Calculated properties

compound  space group  system  method  remark  result  measured
monoclinic TaV2C  No. 8  (001) face  DFT (r2SCAN)  -  E_surf 2.4 J/m^2  -
Ca2NF  R-3m  -  DFT (r2SCAN)  -  volume per atom 15 Å³ per atom  -
tetragonal NdAgAs2  No. 129  -  DFT (r2SCAN)  -  formation energy -0.9 eV per atom  -
hexagonal CoSn8  No. 189  -  r2SCAN+rVV10  -  modulus of rigidity (G) 11 GPa; elastic modulus (E) 30 GPa  -
Ti3SiN2  P63/mmc  (10-10) surface  the study of adsorption in HSE06 (starting from r2SCAN's structures)  -  hybrid-DFT (HSE06) adsorption energy for *H -0.23 eV; ΔE_ads(OH) at the HSE06 level -1.224 eV; HSE06 adsorption energy difference E_ads(H) − E_ads(OH) 0.99 eV  -
orthorhombic NaCuTiS3  No. 62  (100) face  band alignment in G0W0 (on r2SCAN's bands)  -  IP (G0W0) 3.74 eV; G0W0 electron affinity 2.99 eV  -
monoclinic GaGeO3  No. 15  -  hybrid DFT (HSE06)  -  formation energy -1.5 eV per atom  -
tetragonal SmOI  No. 129  (001) face  r2SCAN+rVV10  4f levels left out  depth of the conduction band minimum below the vacuum level in semilocal DFT 2.62 eV; ionization potential (semilocal DFT) 6.57 eV  -
Y3GaO6  Cmc21  -  r2SCAN+rVV10  -  modulus of rigidity (G) 69 GPa; elastic modulus (E) 181 GPa  -
triclinic ordered MgGe0.875Si0.125As1.5P0.5  No. 1  -  r2SCANh  -  theoretical energy band gap 2.0 eV  -
U(C2O4)2·2H2O  C2/c  -  r2SCAN+rVV10  -  theoretical energy band gap 0.9 eV  -
tetragonal Ti5Co3  No. 123  -  DFT (r2SCAN)  -  theoretical density 6.09 g cm⁻³; energy relative to competing phases 10 meV atom⁻¹; atomisation energy per atom 5.00 eV per atom; electronic density of states at the Fermi level N(EF) 0.65 per eV per atom  -
Ag16Cd8PtSi7O32  P1  -  hybrid DFT (HSE06)  -  theoretical Eg (direct) 1.36 eV  -
orthorhombic Mo4O11  No. 26  -  r2SCAN+U  -  theoretical density 3.99 g cm⁻³; energy relative to competing phases 9 meV atom⁻¹  -
monoclinic Nb6C5  -  (131) face  BEEF-vdW, on RPBE's structures  -  H adsorption energy (BEEF-vdW) -0.50 eV  -
AlAs  -  -  r2SCAN+rVV10  -  formation energy -0.6 eV per atom  formation enthalpy = -27.8 kcal/mol (298 K)
Ca6HfO8  Fm-3m  -  r2SCAN+rVV10  -  theoretical density 4.24 g cm⁻³; energy relative to competing phases 21 meV atom⁻¹; atomisation energy per atom 6.25 eV per atom  -
tetragonal Fe2Co3  No. 139  Mg_i  DFT (r2SCAN)  with one Co atom pushed out of its site, with the framework broken  E_bind (single Mg interstitial) -5.44 eV  -
orthorhombic SrMgPt  No. 62  H_i  DFT (r2SCAN)  -  E_bind (single H interstitial) 0.10 eV; partial atomic volume of a single added H atom 8.0 Å^3; total magnetic moment of the cell with one extra H atom relative to the pristine cell 0.00 μB  -
tetragonal ordered EuMg0.5Zn0.5  No. 123  -  r2SCAN+rVV10  -  theoretical energy band gap 0.0 eV  -
YAg6Zn6  Immm  -  DFT (r2SCAN)  -  formation energy -0.2 eV per atom  -
orthorhombic Ti3MoC3  No. 63  S_i  DFT (r2SCAN)  with one C atom pushed out of its site, with the framework broken  E_bind (single S interstitial) 1.03 eV  -
rhombohedral ordered Hg0.5Zn0.5Se0.5S0.5  No. 160  -  hybrid DFT (HSE06)  -  theoretical energy band gap 1.2 eV  -
Ni7Si3  C2/m  -  r2SCAN+rVV10  -  bulk modulus K 224 GPa  -
monoclinic LaNi2In2  No. 12  -  r2SCAN+rVV10  -  modulus of rigidity (G) 33 GPa; elastic modulus (E) 88 GPa  -
monoclinic In15WSe16S8  No. 8  -  r2SCAN+rVV10  -  theoretical density 4.47 g cm⁻³; atomisation energy per atom 3.44 eV per atom  -
orthorhombic ZrGe2  No. 63  (131) face, sites: 2  the study of adsorption in the RPA (on RPBE's orbitals and structures)  -  RPA energy of atop CO relative to its most stable non-atop site -0.20 eV  -
monoclinic Ti8C3N2  No. 12  (111) face  DFT (r2SCAN)  -  work function Φ 3.4 eV  -
orthorhombic SrSc2Pt3  No. 62  slab: large  DFT (r2SCAN)  −3.24 eV on another face  E_ads(OH) − E_ads(OOH) (r2SCAN) -4.076 eV  -
monoclinic Be8Sn8BiAs12P3  No. 5  (201) face  DFT (r2SCAN)  -  E_surf 0.8 J/m^2  -
SnIrSe  Pbca  (101) surface  DFT (r2SCAN)  -  E_surf 1.2 J/m^2  -
NaCl-type TmBi  -  -  DFT (r2SCAN)  -  theoretical density 10.39 g cm⁻³; energy relative to competing phases -318 meV atom⁻¹; electronic density of states at the Fermi level N(EF) 0.11 per eV per atom  -